Computed values

bare Ir(111), surface Ir atom (bonded to 9 Ir, and to Ti of the adsorbate; 0.1 Å above the adsorbate-free surface's top heavy atom; one of 2 alike) beside the adsorbed product of the step Ti(NMe2)3* → Ti(NMe2)2* + NMe2* (earlier: Ti(NMe2)4 dissociates at its bond to NMe2), coverage 0.98 per nm² by r²SCAN ΔSCF on r²SCAN+rVV10 geometries (remark: its lab check passed, but had no case like this; the product may have lower forms) => Ir 4f7/2 core-level binding energy (CLBE, Fermi-level reference, aligned to one measured peak) 60.34 eV, Ir 4f7/2 core-level shift with respect to the substrate line -0.47 eV, initial-state Ir 4f7/2 chemical shift referenced to the substrate signal -0.58 eV, relaxation contribution to the Ir 4f7/2 chemical shift with respect to the substrate peak 0.11 eV
monoclinic HfO2 [P21/c], Sc on Hf's site next to Sn on Hf's site, charge -1, atom: Sn with 7 O at 2.03 to 2.41 Å, part of the defect by PBEsol ΔSCF on r²SCAN geometries (remark: such values missed their lab check, which had only other elements) => Sn 3d core-level binding energy shift relative to substitutional Sn on the Hf site in charge state 0 -0.19 eV
amorphous indium gallium zinc oxide with an atomic ratio of In:Ga:Zn = 1:4:1, Ga atom (bonded to 5 O; 3.41 Å from the defect) at interstitial H (charge +1; as a hydroxyl; nearest metals Zn at 2.4 Å, Ga at 2.6 Å, In at 2.7 Å, Ga at 2.9 Å and Ga at 3.3 Å) by r2SCAN (remark: such values missed their lab check; a learned potential made the glass) => C_Q(⁷¹Ga) 13.6 MHz, EFG asymmetry parameter η 0.29
germanium dangling bond with two Ge neighbors and one O neighbor, near the interface between Ge(001) and Al2O3, 0.9 Å into the Ge from interface 1, the upper (001) face of Ge against Al2O3, total charge 0, reaction: Ge• + HF → Ge-F + H by HSE06 + transition-state theory with a kT/h prefactor (remark: one path at one site in one model; the released atom ends up bonded, not free; the products have a lower arrangement; not checked against measurements) => log10 kr (s⁻¹, ZPE-corrected, T = 125 °C) 0.4, log10 kr (s⁻¹, ZPE-corrected, T = 400 °C) 5.7
a free-standing (001) film of 6 cation layers cut from antipolar orthorhombic (Pbca) HfO2, indexed on a 10.0 × 5.2 × 5.0 Å cell, bare, doped with 1 La for Hf and 1 interstitial H per 52 Å² cell, dopants in the middle layers by r²SCAN+rVV10 (remark: not checked against measurements) => average ECN of La 7.1, mean La bond distance 2.408 Å, mean net atomic charge of La from Bader analysis 2.17 e, shortest lanthanum–hydrogen distance 2.59 Å, avg. bond-vector change (far from dopants) 0.05 Å
antiferrodistortive TiSrO3, iridium dopant on a titanium site (Ir_Ti), charge +2, spin 3/2, about C1 symmetry, nucleus: Sr with 12 O at 2.66 to 2.83 Å, 3.37 Å from the atom with the most spin by PBEsol on HSE06 geometries (remark: some of the distortion may be the host's own) => ⁸⁷Sr quadrupole coupling e²Qq/h 13.5 MHz, integrated spin magnetization in the atom's Voronoi volume 0.006 electrons
O-vacancy defect close to the Al2O3-on-InP(001) interface (InP termination: In), 0.1 Å into the amorphous Al2O3 from interface 1, the upper cation-terminated (001) face of InP against Al2O3, at a site bonded to 1 Al + 2 In by HSE06 (remark: one site in one model; includes a wider rearrangement of the stack; not converged with the cell's size; a charge may be bound only by the small cell; this method missed its lab check) => U_eff = E(q+1) + E(q−1) − 2E(q) at q = 0 1.58 eV
amorphous GeS2, one HCl molecule, at one cell's lowest site, centred 3.38 Å from the nearest atom of the undisturbed glass, closest contact H to S 2.23 Å by r²SCAN on r²SCAN+rVV10 geometries (remark: not checked against measurements; a learned potential made the glass; for the intact gas, which may also react with the glass) => solution energy E_sol (gas-phase reference, negative = bound) -0.20 eV
F_O defect in a-In-Ga-Zn-O with a cation ratio of In:Ga:Zn = 3:2:1, mean over sites by DD-PBE0 (remark: a learned potential made the glass; not checked against measurements; some of the neutral vacancies are shallow in r2SCAN, and may ionise in a larger cell) => Fermi level, counted upwards from the conduction band minimum, at which the ion takes two electrons and parts into a neutral O vacancy and a distant ion (charge +1) 0.35 eV
amorphous-phase TiO2, one triplet O2 molecule by r²SCAN+rVV10 (remark: not checked against measurements; a learned potential made the glass; the search can miss sites where the gas takes an electron or reacts; in some cells what the saddle joins is unconfirmed, or the gas is partly an ion, which semilocal DFT favours, or some of the gas's spin passes to the glass, or the barrier is only a lower bound for its path, or a lower path may be missing, or the top is approximate, as no saddle converged) => energy barrier for permeation from the gas phase to the highest saddle point on the most favourable path through the glass, median across 5 simulation cells 3.16 eV, E_perm incl. ZPE (top of easiest path through the glass vs. free gas, median of 5 cells) 3.21 eV, median Ea for diffusion (highest transition state on the easiest route through the glass vs. the most stable site, n = 5 cells) 2.47 eV, ZPE-corrected diffusion barrier (highest point on the lowest-barrier path through the glass, relative to the most stable site, median of 5 cells) 2.48 eV
alpha-AlF3 (01-12), 5-fold coordinated site, ligand transfer F* + Si(CH3)3(NMe2) → NMe2* + SiF(CH3)3, which hands NMe2 to a top Al atom (originally bonded to 5 F), 1.92 nm² cell by RPBE//r²SCAN+rVV10 (remark: r2SCAN+rVV10 missed its lab check on barriers; the product has a lower form) => effective barrier including desorption, defined as the largest rise from any state to a later state 1.85 eV
amorphous In-Ga-Zn oxide (In:Ga:Zn = 1:1:2), O atom (of a hydroxyl; neighbours Zn at 1.94 Å (which has 4 O), Zn at 2.14 Å (5 O), Zn at 2.16 Å (4 O); H at 0.967 Å; 0.97 Å from the defect) at interstitial H (charge +1; as a hydroxyl; nearest metals Zn at 2.5 Å, Zn at 2.6 Å, Zn at 2.6 Å, Zn at 2.9 Å and Zn at 3.0 Å), 1 eV broadening, energy scale calibrated to ZnO's measured peak by LAK with a full core hole on r²SCAN geometries (remark: such values missed their lab check; a learned potential made the glass; includes a lasting rearrangement of the glass) => photon energy at which the O K-edge absorption cross section first reaches 0.25 Mb 532.86 eV, intensity-weighted mean energy of the O K-edge absorption (528–548 eV) 539.27 eV, location of the 1st of 4 maxima in the O K-edge absorption cross-section 535.8 eV, O K-edge absorption peak energy (2nd of 4 peaks) 537.4 eV, hν at O K-edge XAS peak 3 of 4 543.5 eV, energy of the 4th of 4 peaks in the oxygen K-edge X-ray absorption spectrum 546.2 eV
antipolar orthorhombic Pbca Hf0.25Zr0.75O2 with a gallium cation fraction of 12.5% and a compensating oxygen-vacancy concentration of 3.12% of O sites, stress-free, one quasi-random Zr21Hf7Ga4O62 cell by PBEsol (remark: not checked against measurements) => min(apc, bpc, cpc) 5.023 Å, intermediate edge length of the pseudocubic cell 5.055 Å, largest pseudocubic lattice parameter 5.181 Å
amorphous indium gallium zinc oxide with an atomic ratio of In:Ga:Zn = 1:2:1, O atom (bonded to 3 Ga; 3.88 Å from the defect) at an O vacancy holding two H (charge +2; as one H on metal and a hydroxyl; the missing O was bonded to 2 In, 1 Ga and 1 Zn; nearest metals Zn at 2.0 Å, In at 2.2 Å, In at 2.3 Å, Ga at 2.5 Å and In at 3.4 Å) by r2SCAN (remark: not checked against measurements; a learned potential made the glass; without the cell's charged background, about 0.2 eV higher per unit of positive charge; with the core hole its sign may differ) => initial-state contribution to the O 1s binding energy shift from the average over O atoms in the defect-free film 0.67 eV, O 1s binding energy shift in the initial-state approximation, relative to the same atom without the defect 0.13 eV
amorphous indium gallium zinc oxide with an atomic ratio of In:Ga:Zn = 3:1:2, interstitial H (charge 0; as H on metal; nearest metals Zn at 1.8 Å, In at 2.3 Å, In at 2.8 Å, Zn at 3.0 Å and Ga at 3.1 Å) by HSE06 (remark: not checked against measurements; a learned potential made the glass; the structure isn't a minimum in HSE06) => energy gained per defect on disproportionation into the two neighbouring charge states, positive if this form is never stable, hydride only at -1 1.92 eV
TiSi2 [P6_222, No. 180], C40 structure, in shear on (0001) along [-12-10], other stresses relaxed by r2SCAN => ΔV/V0 at shear strain γ = 21% 0.0 %, ΔV/V0 at shear strain γ = 24.5% 0.3 %
bilayer of BiTeBr (Te-Bi-Br from the bottom) on BiTeBr (Br-Bi-Te from the bottom) with its upper layer shifted 5/12 of the cell's long diagonal from AcB BaC stacking, sites lettered from the bottom, anions in capitals, AcB CbA is at 1/3 by r²SCAN+rVV10 (remark: not checked against measurements) => energy relative to the AcB CbA stacking 9.36 meV per unit cell, spacing of the atomic planes bounding the van der Waals gap 3.437 Å
h-BN [P6_3/mmc, No. 194], nitrogen–nitrogen complex (N_B–N_B), at the measured lattice, charge -1, spin 1/2, about C1 symmetry, nucleus: B with 3 N at 1.45 to 1.48 Å, 2.49 Å from the atom with the most spin by PBEsol on HSE06 geometries (remark: a lower, rearranged state exists) => isotropic ¹¹B hyperfine coupling constant 10.4 MHz, ¹¹B anisotropic hyperfine constant b (A∥ = a + 2b) 3.20 MHz, e²qQ/h for ¹¹B 2.99 MHz, integrated spin magnetization in the atom's Voronoi volume 0.048 electrons
an N vacancy with added H near the interface of HfO2 on GaN(0001), 1.5 Å into the GaN from interface 1, the Ga face, (0001), of GaN against HfO2 by HISS (remark: one site in one model; the defect moves or rebonds away from this site; includes a wider rearrangement of the stack; the passivant doesn't stay bonded at the defect; its depth differs with its charge; not checked against measurements) => binding energy Eb referenced to an isolated H atom, positive for a bound state, with the defect charge unchanged at +3 1.99 eV, binding energy Eb referenced to an isolated H atom, positive for a bound state, with the defect charge unchanged at +2 2.54 eV, hydrogen binding energy referenced to the free atom (Fermi energy at the GaN valence-band maximum, positive if favourable) 5.53 eV, H binding energy relative to the gas-phase atom (positive when bound, EF midway between the VBM and CBM of GaN) 3.39 eV
(101) surface of α-cristobalite SiO2 with a single-silanol density of 4.9 nm⁻², O atom (in CH5O3Si; bonded to 2 O) of the adsorbed product of the step O-SiH2Me* + O3 → O-SiHMe(OOOH)* (earlier: SiH3Me binds at O-H and loses H as H2), coverage 0.61 per nm² by PBEsol ΔSCF on r²SCAN+rVV10 geometries (remark: its lab check passed, but had no case like this; the product may have lower forms; less sure, as electrons probably drifted into a level that the hole pulls down) => O 1s core ionization energy (relative to the vacuum level of the surface with no adsorbate, calibrated using one experimental peak) 540.82 eV, O 1s core-level shift with respect to the substrate line 2.88 eV
wurtzite GaN [P6_3mc, No. 186], palladium dopant on a gallium site (Pd_Ga), charge 0, spin 3/2, about C3v symmetry, nucleus: Ga with 4 N at 1.93 to 1.95 Å, 3.21 Å from the atom with the most spin, mean of 6 alike by DD-PBE0 on HSE06 geometries (remark: the isotropic part lacks core polarization) => gallium-69 contact hyperfine constant -7.48 MHz, ⁶⁹Ga anisotropic hyperfine parameter b (A∥ = a + 2b) -0.72 MHz
a-Al2O3 with F coverage of 7.2 nm⁻², C atom (bonded to H and 2 C) of intact adsorbed hexafluoroacetylacetone (enol), coverage 0.90 per nm² by r²SCAN ΔSCF on r²SCAN+rVV10 geometries (remark: its lab check passed, but had no case like this; one small patch, and a learned potential made the glass; the surface is metastable, as it has a lower form; less sure, as electrons probably drifted into a level that the hole pulls down) => C 1s core ionization energy (relative to the vacuum level of the surface with no adsorbate, calibrated using one experimental peak) 291.91 eV
In2O3(111) (bixbyite, hydroxylated, 3.4 bridging OH/nm²), band of the skeletal bend at Mo bonded to Cl and three O (mixed with the skeletal bend at In bonded to six O; In-O stretch of O bonded to In and Mo; 2 modes per cell) at the reacting site after the step O-H* + MoO2Cl2 → O-MoO2Cl* + HCl, 1.8 nm² cell by rev-vdW-DF2 (remark: such values missed their lab check in r2SCAN+rVV10; the product may have lower forms) => intensity-weighted average harmonic wavenumber 326 cm^-1
Se on Si's site near the interface of pseudomorphic Si0.75Ge0.25 on Si(001), 2.1 Å into the Si0.75Ge0.25 from interface 1, at a site bonded to 4 Si, Fermi level at the VBM of Si0.75Ge0.25, against trigonal Se and Si by r2SCAN (remark: one site in one model; not checked against measurements) => ΔHf (q = +2) 1.18 eV, ΔHf (q = +1) 1.19 eV, ΔHf (q = 0) 1.55 eV